Simulation summary

the gas-phase electron-impact dissociative ionization AsH$_2$(NH$_2$) + e⁻ → H⁺ + AsH(NH$_2$) + 2e⁻ was studied in B2GP-PLYP-D3(BJ)//ωB97X-D3(BJ) (remark: not checked against measurements), where its minimum energy thermochemically required for the reaction at 0 K equals 16.37 eV.
the gas-phase ion-pair formation e⁻ + ZnPh2 → ZnPh⁺ + Ph⁻ + e⁻ was studied in B2GP-PLYP-D3(BJ)//ωB97X-D3(BJ) (remark: not checked against measurements), where its minimum energy thermochemically required for the reaction at 0 K equals 9.60 eV.
RuCl₃⁻ formation by electron attachment to gas-phase RuCl₄ with loss of a neutral chlorine atom was studied in CCSD(T)//ωB97X-D3(BJ) (remark: not checked against measurements; a large triples correction; a ground state's spin is unsure), where its minimum energy thermochemically required for the reaction at 0 K equals -1.42 eV.
the gas-phase dissociative electron attachment e⁻ + AsH2(SiMe3) → AsH(SiMe3)⁻ + H was studied in ωB97M-V//ωB97X-D3(BJ) (remark: not checked against measurements), where its minimum energy thermochemically required for the reaction at 0 K equals 1.55 eV.
the gas-phase dissociative electron attachment e⁻ + InOI → InI⁻ + O was studied in ωB97M-V//ωB97X-D3(BJ) (remark: not checked against measurements), where its minimum energy thermochemically required for the reaction at 0 K equals 1.55 eV.
the gas-phase dissociative electron attachment e⁻ + GeH2(NH2) → GeH(NH2)⁻ + H was studied in ωB97M-V//ωB97X-D3(BJ) (remark: not checked against measurements), where its minimum energy thermochemically required for the reaction at 0 K equals 1.54 eV.
the gas-phase dissociative electron attachment e⁻ + AlMeCl → AlCl + CH3⁻ was studied in PBE0-D3(BJ)//ωB97X-D3(BJ) (remark: not checked against measurements), where its minimum energy thermochemically required for the reaction at 0 K equals 1.64 eV.
Within PBE0-D3(BJ)//ωB97X-D3(BJ), e + SOBr → O + SBr+ + 2e (dissociative ionization, gas phase) (remark: not checked against measurements) is found to have a minimum energy thermochemically required for the reaction at 0 K of 13.99 eV.
Within ωB97M-V//ωB97X-D3(BJ), the gas-phase dissociative ionization e⁻ + GeCl4(py) → GeCl3(py) + Cl⁺ + 2 e⁻ (py: pyridine) (remark: not checked against measurements) is found to have a minimum energy thermochemically required for the reaction at 0 K of 16.30 eV.
Within ωB97M-V//ωB97X-D3(BJ), dissociative ionization of gaseous AlH by electron impact to give Al + H⁺ + 2 e⁻ (remark: not checked against measurements) is found to have a minimum energy thermochemically required for the reaction at 0 K of 16.57 eV.
the gas-phase dissociative ionization e⁻ + GaMe2(NiPr2) → GaMe(NiPr2) + CH3⁺ + 2 e⁻ was studied in PBE0-D3(BJ)//ωB97X-D3(BJ) (remark: not checked against measurements), where its minimum energy thermochemically required for the reaction at 0 K equals 13.16 eV.
the dissociative attachment of a free electron to ReBr$_3$ (gas phase, products ReBr$_2$⁻ and Br) was studied in r2SCAN-D4//ωB97X-D3(BJ) (remark: not checked against measurements), where its minimum energy thermochemically required for the reaction at 0 K equals 0.97 eV.
electron attachment to an isolated CH$_3$OO molecule with dissociation into neutral O$_2$ and the CH$_3$⁻ anion (parent molecule: methylperoxyl radical) was studied in CCSD(T)//ωB97X-D3(BJ) (remark: not checked against measurements), where its minimum energy thermochemically required for the reaction at 0 K equals 1.24 eV.
Within r2SCAN-D4//ωB97X-D3(BJ), the gas-phase dissociative ionization e⁻ + Si(OMe) → Si + OCH3⁺ (rearranged) + 2 e⁻ (remark: not checked against measurements) is found to have a minimum energy thermochemically required for the reaction at 0 K of 11.81 eV.
the formation of rearranged Ir(OAc)⁻ and neutral OAc by DEA to gaseous Ir(OAc)$_2$ was studied in r2SCAN-D4//ωB97X-D3(BJ) (remark: not checked against measurements; a ground state's spin is unsure), where its minimum energy thermochemically required for the reaction at 0 K equals 3.04 eV.
Within r2SCAN-D4//ωB97X-D3(BJ), the gas-phase dissociative electron attachment e⁻ + Mo(NtBu)2Br → Mo(NtBu)2⁻ + Br (remark: not checked against measurements) is found to have a minimum energy thermochemically required for the reaction at 0 K of 2.98 eV.
Within ωB97M-V//ωB97X-D3(BJ), the dissociative attachment of a free electron to RuO$_2$I (gas phase, products RuO$_2$⁻ and I) (remark: not checked against measurements; unsure, as CCSD(T) disagrees) is found to have a minimum energy thermochemically required for the reaction at 0 K of -0.38 eV.
the gas-phase ion-pair formation e⁻ + In(O2CH)3 → In(O2CH)2⁺ + O2CH⁻ + e⁻ was studied in ωB97M-V//ωB97X-D3(BJ) (remark: not checked against measurements), where its minimum energy thermochemically required for the reaction at 0 K equals 8.17 eV.
Within CCSD(T)//ωB97X-D3(BJ), the electron-induced fragmentation of a free Bi(SH) molecule into a singly charged bismuth cation, neutral SH and 2 outgoing electrons (remark: not checked against measurements; an atom's spin-orbit lowering may be too small) is found to have a minimum energy thermochemically required for the reaction at 0 K of 9.43 eV.
the gas-phase electron-impact dissociative ionization Si$_2$Br$_6$ + e⁻ → Br⁺ + SiBr$_3$SiBr$_2$ + 2e⁻ (parent molecule: hexabromodisilane) was studied in r2SCAN-D4//ωB97X-D3(BJ) (remark: not checked against measurements), where its minimum energy thermochemically required for the reaction at 0 K equals 15.50 eV.
the gas-phase electron-impact dissociative ionization CrOF + e⁻ → O⁺ + CrF + 2e⁻ was studied in ωB97M-V//ωB97X-D3(BJ) (remark: not checked against measurements), where its minimum energy thermochemically required for the reaction at 0 K equals 18.62 eV.
Within PBE0-D3(BJ)//ωB97X-D3(BJ), the breakup of a free Ru(O$_2$CH) molecule into atomic ruthenium and O$_2$CH⁻ on electron capture (remark: not checked against measurements; an atom's spin-orbit lowering may be too small) is found to have a minimum energy thermochemically required for the reaction at 0 K of 0.22 eV.
Within ωB97M-V//ωB97X-D3(BJ), the gas-phase ion-pair formation e⁻ + SiCl2(py) → SiCl(py)⁺ + Cl⁻ + e⁻ (py: pyridine) (remark: not checked against measurements) is found to have a minimum energy thermochemically required for the reaction at 0 K of 6.36 eV.
Within ωB97M-V//ωB97X-D3(BJ), the gas-phase dissociative ionization e⁻ + Ni(MeCp)(allyl) → Ni(allyl)⁺ + MeCp + 2 e⁻ (remark: not checked against measurements) is found to have a minimum energy thermochemically required for the reaction at 0 K of 10.42 eV.